With r²SCAN, we obtain for C9 Hf1 Y4 [I4/mmm, tetragonal] a lattice-mismatch strain for the best symmetry-conserving match to a diamond(001) substrate of 0.8 %, a smallest supercell area lattice-matched to diamond(001) within 2% of 13 Å², a misfit strain for the best simple symmetry-preserving match to diamond(001) of 0.8 % and a misfit strain for the best simple match to diamond(001) of 0.8 %.
With r2SCAN+rVV10, we obtain for the FeCo(110) (Pm-3m)/SrHfO3(001) (Pnma) interface a shortest nearest-neighbor distance across the interface of 2.07 Å and an interfacial dipole energy of 2.18 eV.
With r²SCAN, we obtain for Ca3 Hf3 Mg1 O12 Zr1 [P1, triclinic] a minimum matching area on Ge(001) within 2% lattice mismatch of 64 Å² and a lattice mismatch strain with Ge(001) at the best simple match of 1.4 %.
With r2SCAN+rVV10 with HSE06 band edges, we obtain for RuO2(110) (P4_2/mnm)/MgPdF6(21-3-2) (R-3) (remark: this method failed a lab check: a barrier's change between two metals on one substrate) a Schottky barrier height for electrons of 0.560 eV and a Schottky barrier height for holes of 3.68 eV.